Computed values

Formula; Space group; Case; experimental value; Method; Remark; Electron effective mass [mₑ]
orthorhombic Lu2NiO4; No. 69; -; -; r²SCAN; doubtful; 0.38
orthorhombic tridymite (SiO2); No. 20; -; SiO2 (amorphous): electron mass 0.5 m_e (film, tunnelling effective mass, thermally grown thin oxide, Fowler-Nordheim tunnelling); GLLB-SC; -; 0.60
orthorhombic MgLaAlO4; No. 39; -; -; SCAN; -; 0.47
trigonal Ca2SbI; No. 156; -; -; LDA; -; 0.61
orthorhombic Cs3VO4; No. 44; -; -; HSE; -; 0.62
rhombohedral Zn5S3Se2; No. 160; -; -; vdW-DF2; -; 0.12
rhombohedral BaSrSbCl; No. 160; -; -; GGA-PBEsol; -; 0.40
monoclinic Cd3BeS2Te2; No. 6; biaxially strained by +0.75% in the (001) plane; -; GGA-PBEsol; -; 0.12
Ca2Ti2SnO8; C2/m; +1.5% uniaxial strain along [001]; -; LDA; doubtful; 2.06
CsNaBr2; P4/nmm; -; -; HSE; -; 0.37
wurtzite GaP; P63mc; +1.12% shear strain between [1-100] and [11-20]; GaP (F-43m): electron mass 0.25 m_e (n-type, cyclotron mass, B along [100], pulsed-field cyclotron resonance); HSE; doubtful; 0.31
monoclinic Cu2HgSiSSe3; No. 8; -; -; LMBJ; -; 0.16
8H-ZnS; P63mc; +2.4% biaxial strain in the (11-20) plane; unstrained ZnS (phase not stated): electron mass 0.27 m_e (300 K, zincblende and wurtzite not distinguished); LDA; -; 0.15
monoclinic MgTl2SiTeSe3; No. 8; -; -; AK13; -; 0.46
ZnCN2; R-3m; -; -; rev-vdW-DF2; doubtful; 0.66
triclinic C16H16N2S4; No. 2; at 4 gigapascals; -; r2SCAN+D3(BJ)-ATM; -; 1.61
rhombohedral InGa3S4; No. 160; at 4 gigapascals; -; MS0; -; 0.51
WS2; P-6m2; -; -; rev-vdW-DF2; -; 0.56
Ga2Al3AsSb4; Cm; +1% uniaxial strain along [010]; -; HLE17; -; 0.06
M'-YTaO4; -; [010], [001] shear strain component = +2.4%; -; optB88-vdW; -; 1.72
tetragonal CaTiO3 perovskite; -; +1.6% uniaxial strain parallel to [100]; -; r²SCAN; doubtful; 0.91
monoclinic SiS2; No. 15; -; -; HSE; -; 0.56
BeTe; F-43m; -0.8% biaxial strain in the (111) plane; -; mBJ; -; 0.39
orthorhombic GaAl4As4Sb; No. 44; biaxially strained by +1.5% in the (001) plane; -; r²SCAN; -; 0.17
pyrite-type SiN2; -; biaxially strained by +1.2% in the (001) plane; -; HSE; -; 0.59
trigonal K2BaMnV2O8; No. 164; biaxially strained by -1% in the (11-20) plane; -; GGA-PBEsol; -; 1.56
trigonal MgCd2Zn3Te6; No. 156; -; -; HLE16; -; 0.17
triclinic C18H18Br2N2O2; No. 2; at 2 gigapascals; -; rVV10; doubtful; 3.64
tetragonal Hf2FePtSb2; No. 122; biaxially strained by -2.4% in the (001) plane; -; AK13; doubtful; 2.23
triclinic C14H14N4O6; No. 2; at 1.5 gigapascals; -; LDA; doubtful; 3.44
monoclinic C5H4O3; No. 14; at 6 gigapascals; -; r2SCAN+D4; -; 2.25
orthorhombic Ag2Se; No. 63; at the lattice parameters of Ag2S; unstrained Ag2Se (P212121): electron mass 0.12 m_e; GGA-PBEsol; -; 0.14